- TaNb<sub>3</sub>Ti<sub>2</sub>C<sub>6</sub> in C2/m, #12, (100) surface, t<sub>film</sub> = 9.3 Å: r2SCAN DOS within ~0.2 eV of E<sub>F</sub> 0.397 states/eV per atom
- Y<sub>3</sub>Sc<sub>3</sub>RhPbSi in P-6, #174: PBEsol V/N 23.1 Å³ per atom
- Sc<sub>4</sub>Ge<sub>2</sub>O in I4/mmm, #139: PBEsol V/N 17.6 Å³ per atom
- Hf<sub>5</sub>TiC<sub>6</sub> in P-3m1, #164, neutral boron interstitial (B<sub>i</sub>), 36-atom simulation cell: PBEsol DOS within ~0.4 eV of E<sub>F</sub> 0.203 states/eV per atom
- IrCo<sub>2</sub>Ni in P4/mmm, #123, manganese substitutional on cobalt (Mn<sub>Co</sub>), Mn doping level: 6.25%: PBEsol DOS within ~0.4 eV of E<sub>F</sub> 1.362 states/eV per atom, degree of spin polarisation around E<sub>F</sub> -12.97 %, M<sub>tot</sub> per cell 31.81 μ_B, largest on-site spin moment 2.049 μ_B
- merenskyite (PdTe<sub>2</sub>), cobalt substitutional on palladium (Co<sub>Pd</sub>), 1 out of 9: HISS DOS within ~0.4 eV of E<sub>F</sub> 0.327 states/eV per atom
- WMoSTe<sub>3</sub> in P3m1, #156, phosphorus substitutional on sulfur (P<sub>S</sub>) (next to 3 Mo), 1 out of 6: rVV10 (remark: doubtful) M<sub>tot</sub> per cell 0.440 μ_B, largest on-site spin moment 0.088 μ_B
- In<sub>3</sub>Ga<sub>2</sub>AlSb<sub>6</sub> in P-4m2, #115, cadmium substitutional on gallium (Cd<sub>Ga</sub>), 1 out of 4: r2SCAN unit-cell parameter a 4.487 angstrom, c 19.32 angstrom, mean dopant–neighbour distance over the 4 closest atoms 2.802 angstrom, ΔV<sub>atom</sub>/V<sub>atom</sub> 1.223 %
- H2VO3 in C2/c, Ta substituting for V, 12.5% Ta: HSE06+D3(BJ) (remark: doubtful) computed widest gap in the density of states around E<sub>F</sub> 1.765 eV
- atokite (Pd<sub>3</sub>Sn), molybdenum substitutional on palladium (Mo<sub>Pd</sub>), 1 out of 24: MS1 (remark: doubtful: the moment doesn't fit the electron count, so bands are partly filled on this k-mesh) M<sub>tot</sub> per cell 2.882 μ_B, largest on-site spin moment 1.723 μ_B
- CaMg<sub>2</sub>Co<sub>9</sub> in C2/m, #12, zinc substitutional on magnesium (Zn<sub>Mg</sub>), 1 out of 6: MACE-MPA-0 (machine-learned potential) substitutional energy 0.36 eV
- Rb<sub>2</sub>ScInCl<sub>6</sub> in R-3, #148, neutral chlorine self-interstitial (Cl<sub>i</sub>), 30-atom simulation cell: r²SCAN+D3(BJ)-ATM M<sub>tot</sub> per cell 1 μ_B, largest on-site spin moment 0.296 μ_B
- FePdNi<sub>4</sub> in C2/m, #12, (100) surface, t<sub>film</sub> = 11.3 Å: HSE06 DOS within ~0.2 eV of E<sub>F</sub> 0.285 states/eV per atom, degree of spin polarisation around E<sub>F</sub> -18.93 %, largest on-site spin moment 3.471 μ_B
- Sc2O in I41/amd, (101) surface, 11.9 Å film: r2SCAN DOS within ~0.2 eV of E<sub>F</sub> 0.818 states/eV per atom
- ScTi<sub>4</sub>Ir<sub>5</sub> in P4/mmm, #123, (110) surface, t<sub>film</sub> = 8.3 Å: r2SCAN mean nearest-neighbour (NN) spacing 2.597 angstrom, distance between the top and bottom atomic planes of the slab 6.773 angstrom, minimum interatomic distance 2.471 angstrom
- ScInGa<sub>2</sub>Al<sub>3</sub>N<sub>7</sub> in Cm, #8: PBEsol V/N 11.9 Å³ per atom
- Al<sub>4</sub>Se<sub>3</sub>SCl<sub>4</sub> in P3m1, #156: PBEsol+D3 (remark: doubtful) hole conductivity effective mass (directional harmonic mean) 0.971 m_e
- Ti<sub>4</sub>CrGe<sub>3</sub> in I4/mcm, #140, (101) surface, t<sub>film</sub> = 11.0 Å: PBEsol (remark: doubtful) magnetic moment 0.01 Bohr magnetons per atom
- TaNi in P4/nmm, #129, (001) surface, t<sub>film</sub> = 11.5 Å: WC (remark: doubtful: it includes the strain energy of another functional's geometry) E<sub>surf</sub> 3.79 J m⁻²
- HfZrTiPd<sub>2</sub>Ni<sub>2</sub>As<sub>4</sub> in Pm, #6, neutral arsenic vacancy (V<sub>As</sub>) (7-fold site), 44-atom simulation cell: r2SCAN mean outward displacement of first-shell atoms from the defect site -0.074 angstrom, largest host-atom relaxation distance 0.335 angstrom
- BaSrCaLaTe<sub>4</sub> in P2/m, #10: BEEF-vdW DOS within ~0.4 eV of E<sub>F</sub> 1.225 states/eV per atom, energy relative to the composition-weighted average of Ba<sub>2</sub>CaLaTe<sub>4</sub> and Sr<sub>2</sub>CaLaTe<sub>4</sub> in their P2/m forms 5.353 meV per atom
- PtCu<sub>6</sub>Zn in P4/mmm, #123, neutral platinum-on-copper antisite defect (Pt<sub>Cu</sub>) (site 1 of 2), 32-atom simulation cell: LDA DOS within ~0.4 eV of E<sub>F</sub> 0.296 states/eV per atom
- 2H-WSe2 in P63/mmc, Lu substituting for W, 1 in 8: PBEsol (remark: doubtful) M<sub>tot</sub> per cell 0.051 μ_B, largest on-site spin moment 0.011 μ_B
- CrPdAgAu in Pmmm, #47: r2SCAN density 11.89 g/cm³, mean nearest-neighbour (NN) spacing 2.821 angstrom, mean interatomic distance between gold and its 12 nearest neighbouring atoms 2.839 angstrom, mean interatomic distance between silver and its 12 nearest neighbouring atoms 2.839 angstrom
- Y<sub>5</sub>ScAl<sub>4</sub> in P4/mmm, #123: PET-MAD-S 1.6 (machine-learned potential) C<sub>44</sub> 58.47 GPa, Voigt-Reuss-Hill Poisson ratio ν<sub>VRH</sub> 0.226, longitudinal wave velocity of the polycrystalline aggregate 5.135 km/s, aggregate shear-wave velocity V<sub>S</sub> 3.053 km/s, Debye temperature derived from elastic moduli 345.6 K
- Ta<sub>3</sub>W<sub>2</sub>Mo<sub>4</sub> in P-3m1, #164, manganese substitutional on tantalum (Mn<sub>Ta</sub>) (14-fold site), 1 out of 12: r2SCAN unit-cell parameter a 4.502 angstrom, c 8.297 angstrom, mean dopant–neighbour distance over the 14 closest atoms 2.913 angstrom, ΔV<sub>atom</sub>/V<sub>atom</sub> -0.984 %
- Ca2YAu2AgIn3 in Amm2, (010) surface, 20.3 Å film: MGGAC vacuum work function 3.19 eV
- Ba4AsSe2 in Cmcm, (110) surface, 8.7 Å film: HSE12s (remark: doubtful: it includes the strain energy of another functional's geometry) E<sub>surf</sub> 0.42 J m⁻²
- La<sub>4</sub>Al<sub>2</sub>O in I4/mmm, #139: PBEsol computed VBM–CBM gap 0.00 eV
- Sc<sub>2</sub>InN<sub>3</sub> in C2/c, #15, neutral scandium vacancy (V<sub>Sc</sub>) (site 2 of 2), pure-element reservoirs, 36-atom supercell: TM (remark: doubtful: it includes the strain energy of another functional's geometry) formation energy E<sub>f</sub> 9.31 eV
- chalcopyrite ZnSiN<sub>2</sub>, lithium substitutional on zinc (Li<sub>Zn</sub>), 1 out of 8: PBEsol M<sub>tot</sub> per cell 0.994 μ_B, largest on-site spin moment 0.109 μ_B
- V3Mo in Cmcm, (001) surface, 4.3 Å film: vdW-DF3-opt2 vacuum work function 4.83 eV